optB86b-vdW on r2SCAN geometries run on RuSi [No. 221], vanadium at the Si position finished: magnetic moment on the V atom = 0.03 Bohr magnetons
PBEsol on r2SCAN geometries run on Ti₃SiC₂ [No. 194], migration of the vanadium interstitial finished: magnetic moment of V in the lowest-energy state = 0 Bohr magnetons
r²SCAN run on Cu [No. 225], interstitial O paired with V substituting for Cu, 108-site supercell, 4.09 Å apart, sharing 1 host neighbour, O beside 6 Cu finished: magnetic moment on the V atom = 2.01 Bohr magnetons, magnetic moment on the O atom = 0.00 Bohr magnetons
optB86b-vdW on r2SCAN geometries run on ZrSi₂ [No. 63], migration of the vanadium interstitial, axes c < a < b finished: μ(V) at the transition state = 0 Bohr magnetons